Calculated properties

| formula | case | method | remark | isotropic ²⁵Mg hyperfine coupling a [MHz] | axial ²⁵Mg hyperfine coupling b (A∥ = a + 2b) [MHz] |
|---|---|---|---|---|---|
| B1 MgO | O-site vacancy (V$_{O}$), charge +1, spin 1/2, about Oh symmetry, nucleus: Mg with 5 O at 2.01 to 2.09 Å, with the most spin, mean of 6 alike | PBEsol on HSE06 geometries | the isotropic part lacks core polarization | -11.6 | -1.27 |